When Na2SrUF8 (I-4m2) is calculated with r2SCAN+U, the formation energy is -3.76 eV atom⁻¹.
When Ba2RhZn4 (I4/mmm) is calculated with DFT (r2SCAN), the number of electrons in occupied 5p states per Ba atom is 6.0, the occupied Ba 5p band centre relative to E<sub>F</sub> is -14.35 eV, the number of electrons in occupied 4d states per Rh atom is 9.0, the occupied Rh 4d band centre relative to E<sub>F</sub> is -2.55 eV, the number of electrons in occupied 3d states per Zn atom is 10 and the occupied Zn 3d band centre relative to E<sub>F</sub> is -7.22 eV.